Simulation summary

We ran ωB97M-V//ωB97X-D3(BJ) on the breakup of the free negative ion Bi(SH)⁻ into separated Bi and SH⁻ fragments (remark: not checked against measurements) and found that its D(0 K) is 1.51 eV.
We ran ωB97M-V//ωB97X-D3(BJ) on the gas-phase dissociation InMe2Cl⁺ → InMeCl + CH3⁺ (remark: not checked against measurements) and found that its D(0 K) is 3.48 eV.
When the gas-phase dissociation SeCl(OiPr)⁻ → SeCl + OiPr⁻ is calculated with ωB97M-V//ωB97X-D3(BJ) (remark: not checked against measurements), the D(0 K) is 2.32 eV.
We ran ωB97M-V//ωB97X-D3(BJ) on the gas-phase dissociation Au(N2)⁺ (rearranged) → Au⁺ + N2 (remark: not checked against measurements) and found that its D(0 K) is 1.01 eV.